Simulation summary

compound & symmetry & system & functional & remark & mean electron effective mass [m_e] \\
\hline
Sc3Ga2N5 & C2/m & -2.25% biaxial strain in the (001) plane, other dimensions held & PBEsol & doubtful & 0.40 \\
pyrochlore calcium pyrotantalate & - & - & PBE & - & 0.72 \\
GaAlBN3 & Cm & - & rev-vdW-DF2 & - & 0.35 \\
KBaTiBiO6 & F-43m & at 12 GPa & mBJ & - & 0.35 \\
GeSiO4 & P21 & +3% uniaxial strain along [100], other dimensions held & PBEsol & - & 0.57 \\
Ge2SiN4 & Cc & at 16 GPa & PBEsol & - & 0.41 \\
GeSi2N4 & Imma & - & PBEsol & - & 0.32 \\
GdScO3 (gadolinium scandate) & Pnma & - & PBEsol & - & 3.46 \\